Simulation summary

r2SCAN+U predicts that KTi2F7 (P2/m, monoclinic) has a magnetic moment of 0.00 μB/atom.
r2SCAN predicts that Ga$_{3}$MoO$_{6}$ (R-3, No. 148) has a magnetic moment of 0.00 μB/atom.
r2SCAN predicts that Ca$_{3}$CoFe$_{8}$O$_{16}$ (R3m, No. 160) has a magnetic moment of 0.00 μB/atom.
r2SCAN predicts that Mg$_{5}$Pb (R3, No. 146) has a magnetic moment of 0.00 μB/atom.